First-principles data

r2SCAN meta-GGA predicts that rhombohedral Zn5Cd2S5Te2 in #160 has a cell parameter a of 4.058 Å and a cell parameter along the c axis of 69.81 Å. rev-vdW-DF2 predicts that graphite (C) in #194 has a cell parameter a of 2.466 Å and a cell parameter along the c axis of 6.615 Å. As measured, it has a = 2.46, c = 6.708 Å (2H graphite). r2SCAN meta-GGA gives an Ag_{Nb} center (6-fold site) in trigonal Nb4Ba5O15 in #164 (1 in 4) a cell parameter a of 5.797 Å, a cell parameter along the c axis of 11.82 Å, a doped-site bond distance d_avg, averaged over the 6 nearest neighbours of 2.036 Å and a lattice volume change on a per-atom basis of -0.508 %. r2SCAN meta-GGA predicts that a Cd_{Al} center (next to 2 As and 2 Sb) in orthorhombic Al3GaAs3Sb in #38 (1 in 12) has a cell parameter a of 4.069 Å, a b of 8.279 Å, a cell parameter along the c axis of 11.72 Å, a doped-site bond distance d_avg, averaged over the 4 nearest neighbours of 2.668 Å and a lattice volume change on a per-atom basis of 0.862 %.